First-principles data

Within r2SCAN on HSE06 geometries, a Zr vacancy next to an O vacancy in m-zirconia (charge -3, spin 1/2, on the O site with 3 Zr at a mean 2.09 Å, about C1 symmetry, nucleus: Zr with 6 O at 2.04 to 2.26 Å, with the most spin) (remark: hardly checked against measurements for such a metal; the orbital term is left out, and may be large; the isotropic part lacks core polarization; in a test radical the isotropic part was over 25% off the all-electron value) is found to have an anisotropic component (A∥ − A$_{iso}$)/2 of the ⁹¹Zr hyperfine tensor of -14.5 MHz.